Simulation summary

Within r2SCAN+rVV10, ordered Hf0.25Ti0.75 in P63/mmc (partner: Cu(111)) is found to have a W_ad on Cu(111) (r²SCAN+rVV10) of 3.62 J/m2, a W_ad/W_coh with Cu(111) (r²SCAN+rVV10) of 0.973 and an interfacial energy γ with the copper (111) surface calculated using r2SCAN+rVV10 of 0.58 J/m2.
Within r2SCAN+rVV10, MAX-phase Nb2GaC (partner: Cu(111), face: (0 0 1)) is found to have a W_ad on Cu(111) (r²SCAN+rVV10) of 4.30 J/m2.